Computed values

According to HSE06, a (110) slab of ScAgZnAl (space group F-43m, #216) (6.8 Å thick film) has a work function of 4.2 eV.

At the HISS level, V substituting for Ti (site 1 of 4) in Ti4ZnAl11 (space group P4mm) (12.5% V) shows a density of states within about 0.4 eV of the Fermi level of 0.249 states/eV per atom.

According to r²SCAN+SOC, RuRh3 (space group P6_3/mmc, #194) has a volume of 14 Å³ per atom.

At the PBEsol level, a neutral S-on-In antisite defect (next to 1 Ga and 3 Se) in a sheet of ordered In0.75Ga0.25Se0.75S0.25 (periodic cell with 32 atoms) shows a theoretical gap between filled and empty levels of 0.189 eV.

According to PBEsol, Cr substituting for W in WTi2VC4 (space group P-1) (1 in 4) has a density of states within about 0.4 eV of the Fermi level of 0.386 states/eV per atom, a spin polarisation near the Fermi level of -0.02 %, a net spin moment of the cell of 0.566 μB and a largest spin moment on one atom of 0.583 μB.

At the r²SCAN level, LiFeAl2O6 (space group C2/m) (remark: not the ground state) shows a formation energy of -2.4 eV per atom.

At the SOGGA level, a (101) slab of MgZr4Rh5 (space group P4/mmm, #123) (12.7 Å thick film) (remark: doubtful: it includes the strain energy of another functional's geometry) shows a surface energy of 2.4 J/m².

At the r²SCAN level, a (11-20) slab of Fe2CoNi (space group R3m, #160) (4.9 Å thick film) (remark: doubtful: the cells may differ in a second way, such as a distortion that only some of them made, so their differences needn't come from the stated change) shows a surface energy of 2.3 J/m².

At the BEEF-vdW level, an As dopant on a Sb site in ordered GaP0.75Sb0.25 (space group Amm2, #38) (1 of 4 replaced) shows a theoretical gap between filled and empty levels of 0.197 eV.

According to HSE12, a (10-10) slab of Sc3Ga4Ge2 (space group P-62m, #189) (17.8 Å thick film) has a density of states within about 0.2 eV of the Fermi level of 0.359 states/eV per atom.

At the SCAN+rVV10 level, a (001) slab of Sc2N (space group I4_1/amd, #141) (9.5 Å thick film) shows a density of states within about 0.2 eV of the Fermi level of 0.987 states/eV per atom.

At the r²SCAN level, LaY3In2 (space group Pmc2_1, #26) (remark: doubtful: it includes the strain energy of another functional's geometry) shows a formation energy of -0.5 eV per atom.

At the MACE-MPA-0 (machine-learned potential) level, Ga substituting for Sn (3-fold site) in SnSTe (space group R3m) (1 in 8) shows a substitution energy of 0.0 eV.

At the HISS level, a neutral Cr monovacancy in Ag2CrO2 (space group P-3m1, #164) (periodic cell with 35 atoms) shows a net spin moment of the cell of 13.78 μB and a largest spin moment on one atom of 2.210 μB.

At the r²SCAN+rVV10 level, a (11-20) slab of PdNi5 (space group P-3m1, #164) (7.6 Å thick film) shows a density of states within about 0.2 eV of the Fermi level of 1.035 states/eV per atom, a spin polarisation near the Fermi level of -69.92 % and a largest spin moment on one atom of 0.972 μB.

At the r²SCAN+SOC level, a Hf dopant on a Sc site in Y4ScAs5 (space group I4/m, #87) (1 of 4 replaced) shows a density of states within about 0.4 eV of the Fermi level of 0.112 states/eV per atom.